gaseous Mo(NtBu)2(NH2), name: amidobis(tert-butylimido)molybdenum; binary-encounter-Bethe (BEB) theory on G0W0 levels//ωB97X-D3(BJ) (remark: not checked against measurements); total electron-impact ionization cross section at 8 eV 0.0826 Å²; total electron-impact ionization cross section at 10 eV 0.815 Å²; total electron-impact ionization cross section at 12 eV 2.32 Å²; total electron-impact ionization cross section at 15 eV 6.33 Å²; total electron-impact ionization cross section at 20 eV 14.7 Å²; total electron-impact ionization cross section at 30 eV 26.3 Å²
alpha-Al2O3 (R-3c), F on O's site next to N on O's site, charge +1, spin 1/2, about C1 symmetry, nucleus: Al with 4 O at 1.78 to 1.94 Å and 1 N at 1.88 Å, 1.88 Å from the atom with the most spin; HSE; quadrupole coupling eQVzz/h of ²⁷Al 7.85 MHz; field-gradient asymmetry η 0.88; net spin on the atom (in its Voronoi cell) 0.000 electrons; net s spin on the atom (in its PAW sphere) -0.003 electrons; net p spin on the atom (in its PAW sphere) -0.004 electrons; net d spin on the atom (in its PAW sphere) 0.002 electrons
layered hexagonal AlN co-doped with 25 cat% Be and 25 cat% Sn, held flat, no applied stress, one SQS realization with cell contents Al24Be12Sn12N48; GGA-PBEsol (remark: not checked against measurements); lattice constant a 3.273 Å; lattice constant c 4.583 Å
reaction HCOOH* → HCO* + OH* on Ru(10-15) precovered with 1.2 dmbd per nm², 1.69 nm² cell, dmbd: 2,3-dimethylbutadiene; rev-vdW-DF2 (remark: this method missed its lab check on clean surfaces' barriers; any barrier to entering the layer is left out); energy of the transition state relative to the gas-phase reactant -0.91 eV
fcc-Rh(111)/bcc-Nb(110) (4 ML)/fcc-Rh(111) junction, films in order from the bottom, supercell of 11/9/11 surface cells, strained ≤ 0.4% to match, close-packed rows of each film at 5° then 5° to those of the film below, no misorientation between the two leads; GGA-PBEsol (remark: the same calculation in r2SCAN missed its lab check; an idealized interface); work of adhesion (between the Nb and the upper Rh) 5.33 J/m²
α-cristobalite SiO2(101) slab with 4.9 single Si–OH groups per square nanometer of surface, reaction Y-O-H* + InMe3 → Y-O-InMe2* + CH4 (next cycle's ligand exchange; following O-H* + YCp3 → O-Y(C5H5)2* + CpH and then O-Y(C5H5)2* + H2O → O-Y(C5H5)(OH)* + CpH and then O-Y(C5H5)(OH)* + H2O → O-Y(OH)2* + CpH; the grafted Y is bonded to three O and one OH of the surface), 1.63 nm² supercell; r2SCAN+rVV10 (remark: this method missed its lab check on barriers; a surface group had already gained or lost an atom, unlike in the equation; the reference surface relaxed to a lower form; the starting fragment isn't quite the equation's); activation barrier (from the adsorbed state) 1.22 eV; transition-state energy (relative to the separated reactants) -0.11 eV; reverse barrier (from the adsorbed products) 1.15 eV
HfZrO4 (Pc), aluminum–nitrogen complex (Al_Zr–N_O), polar orthorhombic phase, Hf and Zr in alternate (001) planes, charge +3, spin 1/2, on the O site with 1 Hf and 2 Zr at a mean 2.11 Å, about C1 symmetry, nucleus: Hf with 7 O at 2.10 to 2.25 Å, 3.17 Å from the atom with the most spin; PBEsol on HSE06 geometries; net spin on the atom (in its Voronoi cell) 0.006 electrons
the aqueous cleavage of the Si-O bond of SiF3-OAl(OH)2(H2O) (a cluster model of a silicate of Al) by H3PO4, 3 further explicit waters, etchant at 1 mol/L, associative path; PBE0-D3(BJ)/SMD//B3LYP-D4 (remark: this method missed its lab check; includes the metal's uptake of water; the metal may hold too few waters; forms with a further bridge, which can be much lower, were left out); Gibbs energy of the third intermediate relative to the separated reactants (adduct, 25 °C) -12.5 kJ/mol; Gibbs energy of the fourth transition state relative to the separated reactants (H transfer, 25 °C) -1.1 kJ/mol; Gibbs energy of the fourth intermediate relative to the separated reactants (adduct, 25 °C) -11.7 kJ/mol; Gibbs energy of the fifth transition state relative to the separated reactants (Si-O breaks and H transfer, 25 °C) 21.4 kJ/mol; Gibbs energy of the product complex relative to the separated reactants (25 °C) -7.7 kJ/mol
O dangling bond (backed by three Hf) with F in place of the O near the interface of amorphous HfO2 on monolayer MoS2, 2.0 angstroms inside the HfO2 (amorphous) from interface 1; HSE06+D3(BJ) (remark: one site in one model; not checked against measurements); passivation reaction energy (negative if exothermic) exchanging atoms with F2 molecules and O2 molecules (Fermi level at mid-gap of monolayer MoS2) -2.26 eV
amorphous Al2O3 on an amorphous InGaZn4O7 substrate, O atom (bonded to 1 H at 0.97 Å, 2 Zn at 1.99 to 2.05 Å and 1 In at 2.22 Å; bonded to the added H; 6.7 Å into the amorphous InGaZn4O7 from the other interface) at interstitial H (charge +1; 6.9 Å into the amorphous InGaZn4O7 from the interface) in a stack; HSE06 ΔSCF (remark: atoms' shifts narrowly missed their lab check; one small model of the interface; atoms move off their sites); core-level O 1s binding-energy shift (relative to the same atom without the defect) 1.99 eV
thermal ALD of CoSi on Co/Si-terminated CoSi(100) from CoCp2, then SiH4, doses: 10 Pa for 2 s then 100 Pa for 10 s, with 5 s purges; a mean-field microkinetic model on r2SCAN+rVV10//rev-vdW-DF2 (worse than guessing on published processes) (remark: this model missed its lab check; growth from the precursor alone may be false; the model has no sink for the precursor's carbon, so any that stays limits growth; the slab's lower magnetic state isn't used; no growth of CoSi, with solid SiC favoured; that may be false, as this functional puts deposition too far uphill); net Co growth per cycle (400 °C) 0.00 atoms/nm²; net Si growth per cycle (400 °C) 0.0072 atoms/nm²
Si3N4 on the polar planes of Al0.25Ga0.75N, Si atom (bonded to 4 N at 1.66 to 1.76 Å; 3.4 Å from the defect's centre; 3.3 Å into the amorphous Si3N4 from the interface at the N face (000-1) of Al0.25Ga0.75N) at an N vacancy (charge -1; 4.0 Å into the amorphous Si3N4 from the interface at the N face (000-1) of Al0.25Ga0.75N) in a stack; HSE (remark: one small model of the interface; a bond of the stack has broken); intrinsic-atomic-orbital (IAO) charge of Si (ground state) 1.46 e
Ga-Zn-O in the amorphous phase (Ga:Zn at. ratio 1:2), Ga atom (neighbours O at 1.85, 1.89, 2.04 and 2.12 Å; H at 1.68 Å; nearest metal Zn at 2.92 Å; 1.68 Å from the defect) at an O vacancy holding one H (charge 0; as H on metal; the missing O was bonded to 1 Ga and 3 Zn; nearest metals Ga at 2.0 Å, Zn at 2.0 Å, Zn at 2.5 Å, Zn at 2.5 Å and Zn at 2.8 Å); LAK on r2SCAN geometries (remark: a learned potential made the glass; this form is never the stable one in HSE06); net s spin on the atom (in its PAW sphere) 0.002 electrons; net p spin on the atom (in its PAW sphere) 0.004 electrons; net d spin on the atom (in its PAW sphere) 0.001 electrons
neutral complex [CeF3(H2O)4] in water, pentagonal bipyramidal, doublet; B3LYP-D4/C-PCM with 12 explicit outer waters; mean bond length from Ce to F 2.307 Å; mean bond length from Ce to water 2.654 Å; number of hydrogen bonds donated to the outer waters 7; number of hydrogen bonds accepted from the outer waters 9
V_O in a-In-Ga-Zn-O (In:Ga:Zn = 2:1:1), simulation cell of 171 atoms, sample ID 2; DD-PBE0 (remark: a learned potential made the glass; not checked against measurements; corrected for the glass's own relaxation); long-range migration barrier from the deepest site (charge +2) 1.30 eV
individual aluminum atom adsorbed on the (111) surface of platinum under an equibiaxial compressive strain of 1.5%; RPBE (remark: not checked against measurements); hopping diffusion barrier in the easiest direction 0.214 eV
acac* → CH3C(O)CHC(CH2)O* + H* step on an Al-terminated NiAl(100) slab, acac: acetylacetonate; harmonic transition-state theory on RPBE//rev-vdW-DF2; log10 of the forward rate constant in s⁻¹ (200 °C) 6.5; log10 of the forward rate constant in s⁻¹ (300 °C) 7.6; log10 of the forward rate constant in s⁻¹ (400 °C) 8.4; log10 of the backward rate constant in s⁻¹ (300 °C, per site at unit coverages) 0.1
amorphous-phase InGaZnO4, O atom (bonded to 2 Ga and 2 Zn; 2.43 Å from the defect) at an O vacancy holding one H (charge -1; as H on metal; the missing O was bonded to 2 Ga and 1 Zn; nearest metals Ga at 1.4 Å, Zn at 1.9 Å, Ga at 2.3 Å, Ga at 3.0 Å and Zn at 3.4 Å); HSE06 on r2SCAN geometries (remark: such values missed their lab check; a learned potential made the glass; it may ionize in a larger cell; metals trap two of the electrons, and in HSE06 such forms are almost never as stable as charge +1); quadrupole coupling C_Q of ¹⁷O 2.15 MHz
gaseous Mn(SiH3)(CO)5, name: pentacarbonyl(silyl)manganese; ωB97M-V//ωB97X-D3(BJ) (remark: not checked against measurements); adiabatic electron affinity 0.59 eV
amorphous In-Ga oxide (In:Ga = 1:2), O atom (of a hydroxyl; neighbours Ga at 1.86 Å (which has 4 O), Ga at 1.88 Å (5 O); H at 0.994 Å; 0.99 Å from the defect) at interstitial H (charge +1; as a hydroxyl; nearest metals Ga at 2.5 Å, Ga at 2.6 Å, Ga at 2.8 Å, Ga at 2.9 Å and In at 3.1 Å); HSE06 ΔSCF on r2SCAN geometries (remark: a learned potential made the glass; includes a lasting rearrangement of the glass; without the cell's charged background, about 0.2 eV higher per unit of positive charge); core-level O 1s binding-energy shift (relative to its element's mean in the defect-free film) 1.62 eV
a-InGaZnO (In:Ga:Zn = 1:4:1), O atom (bonded to 3 Ga and 1 Zn at 1.87 to 2.12 Å), no defects, quench #5; HSE06 on r2SCAN geometries (remark: such values missed their lab check; a learned potential made the glass); quadrupole coupling C_Q of ¹⁷O -3.06 MHz
NbSi2 (P6222), beryllium interstitial defect; PBEsol on r2SCAN geometries (remark: not checked against measurements); solution energy (against bulk Be) 1.35 eV
cubic BN (F-43m) with a 6.25% Cd fraction on the B sublattice (5.3×10²¹ cm⁻³), non-SOC calculation, ordered array of neutral impurities, host at its undoped r2SCAN lattice constants; TASK on r2SCAN geometries (remark: not checked against measurements; its carriers are neither clearly free nor bound); magnetic moment per dopant 0.98 μB; magnetic moment on Cd 0.13 μB; magnetic moment on Cd's neighbors 0.48 μB
amorphous In-Zn oxide (In:Zn = 1:1), O atom (bonded to 1 In and 3 Zn; 2.90 Å from the defect) at an O vacancy (charge +2; the missing O was bonded to 1 In and 2 Zn; nearest metals Zn at 2.1 Å, Zn at 2.1 Å, In at 2.5 Å, In at 3.4 Å and Zn at 3.5 Å); r²SCAN (remark: not checked against measurements; a learned potential made the glass; without the cell's charged background, about 0.2 eV higher per unit of positive charge; with the core hole its sign may differ); initial-state O 1s binding-energy shift (relative to its element's mean in the defect-free film) 0.06 eV; initial-state O 1s binding-energy shift (relative to the same atom without the defect) 0.39 eV